Simulation summary

## Si-I, nitrogen on a lattice site (N_{Si}), charge 0, spin 1/2, about C3v symmetry, nucleus: Si with 4 Si at 2.35 Å, 3.73 Å from the atom with the most spin, mean of 3 alike
r²SCAN on HSE06 geometries results
remark: the isotropic part lacks core polarization
isotropic ²⁹Si hyperfine coupling a: -33.7 MHz
axial ²⁹Si hyperfine coupling b (A∥ = a + 2b): -3.96 MHz